Simulation summary

When t-ZrO₂:Mg (P42/nmc) with 6.25% Mg on the cation sublattice and 3.12% charge-compensating V_O on the O sublattice (stress-free, Zr₃₀Mg₂O₆₂ SQS supercell, one configuration) is calculated with r²SCAN+rVV10, the Bader charge of Mg (average) is 1.77 e, the Bader charge of Zr (average) is 2.69 e and the Bader charge of O (average) is -1.36 e. We ran CCSD(T)//ωB97X-D3(BJ) on the gas-phase dissociative ionization e⁻ + PbS2 → PbS + S⁺ + 2 e⁻ (remark: not checked against measurements) and found that its 0 K thermochemical limit for the reaction is 11.94 eV. We ran r²SCAN on an O atom (bonded to 3 Ga; 2.81 Å from the defect) at interstitial H (charge -1; as a hydroxyl; nearest metals Ga at 2.4 Å, Ga at 2.4 Å, Ga at 2.4 Å, Ga at 2.5 Å and Ga at 2.8 Å) in amorphous In-Ga-Zn oxide (In:Ga:Zn = 1:4:1) (remark: such values missed their lab check; a learned potential made the glass; it may ionize in a larger cell; metals trap two of the electrons, and in HSE06 such forms are almost never as stable as charge +1) and found that its ¹⁷O NMR quadrupolar coupling parameter C_Q is 4.04 MHz and its electric-field-gradient (EFG) asymmetry η is 0.33. When a two-atom system of uncharged S and Mo in free space (ΔE = E_pair − ΣE_atom, lowest electronic state identified) is calculated with scalar-relativistic r²SCAN (remark: not checked against measurements), the interaction energy at a separation of 1.8 Å is -1.805 eV and the interaction energy at a separation of 2 Å is -3.596 eV. We ran r²SCAN + a Boltzmann size-effect model on W5Si3 (I4/mcm) ((100) top surface, current along [001], single crystal with fully diffuse surfaces) (remark: not checked against measurements; its bulk resistivity comes from a calculation that missed its lab check) and found that its resistivity of a 5 nm wide square wire at 295 K is 84.6 uOhm cm, its resistivity of a 10 nm wide square wire at 295 K is 68.8 uOhm cm and its resistivity of a 20 nm wide square wire at 295 K is 61.2 uOhm cm. We ran optB88-vdW//rev-vdW-DF2 on Cl/Rh(111) adlayer system with atomic Cl (A = 1.01 nm²) (remark: a forced packing, past saturation) and found that its average formation energy per adsorbate at a coverage of 12.9 nm⁻², relative to gas-phase Cl₂ is -1.06 eV. We ran PBEsol (partly with r²SCAN force constants) + T-matrix and Boltzmann transport on a Mo-on-Ga substitution in gallium phosphide (defects of charge -1 at 1 × 10²⁰ cm⁻³, no scattering by free electrons or holes) (remark: the same calculation in r2SCAN missed its lab check on dopants that give free carriers; from a small supercell, whose images affect the defect strongly) and found that its κ_lat at 300 K with the defects modeled as pure mass disorder is 75.4 W/mK. We ran PBEsol ΔSCF on r²SCAN+rVV10 geometries on an O atom (in C9H9O3Ru; bonded to C; O-C 1.17 Å; one of 2 alike) of the adsorbed product of the step Ru(dmbd)(CO)3 → C9H9O3Ru* + H* (Ru(dmbd)(CO)3 dissociates at a C-H bond of one of the diene's methyls; dmbd = 2,3-dimethylbutadiene) on adsorbate-free Pt(111) (adsorbed at a surface density of 0.94 × 10¹⁴ per cm²) (remark: its lab check passed, but had no case like this; the program warned about the relaxation's electronic state; the product may have lower forms) and found that its O 1s BE (vs. EF, one-point calibration to experiment) is 531.21 eV.